| crystal | symmetry | theory | elastic-constant Debye temperature TD [K] |
|---|---|---|---|
| Ga2Al2BN5 | #44 | MACE-MPA-0 (machine-learned potential) | 708.7 |
| Fr2GeCl4 | #139 | HISS | 141.6 |
| CaZnAgGa | #216 | PBEsol | 142.7 |
| Sc3GaN4 | #47 | PBEsol | 794.1 |
| Y4Te3S4 | #12 | LDA | 270.8 |
| ZnAl2SnSb4 | #121 | PBEsol | 246.2 |
| MgBe2Se3 | Cc | PBEsol | 354.2 |
| YLu3Sb2S2 | #8 | PBEsol | 286.5 |
| Li5PS | P4/mmm | PBEsol | 654.8 |
| RbTlIn2Cl4 | #10 | LDA | 142.9 |
| AuAg4 | #71 | PBEsol | 221.0 |
| Ni5PtRh2 | I4/mmm | MACE-MPA-0 (machine-learned potential) | 415.3 |
| CaPd2Sn | R-3m | HSE06 | 244.8 |
| Sr3AsIBr2 | #123 | LDA | 223.2 |
| TlSrBr3 | #161 | PBEsol | 103.3 |
| NbIrCo2 | #123 | HSE06 | 521.4 |
| Sr2MgZn | #99 | PBEsol | 185.6 |
| MgCdO2 | #160 | SevenNet-0 (machine-learned potential) | 331.5 |
| Al5NP4 | #44 | PET-MAD-S 1.6 (machine-learned potential) | 608.1 |
| NaZrPO5 | #15 | PBEsol | 378.0 |
| CsRb4I5 | Immm | HSE12s | 105.7 |
| KCuAgBiCl6 | #146 | PET-OMAD-S (machine-learned potential) | 98.35 |
| YSc4GaN6 | #164 | r²SCAN | 728.7 |
| LiPN2 | #122 | PBEsol | 907.0 |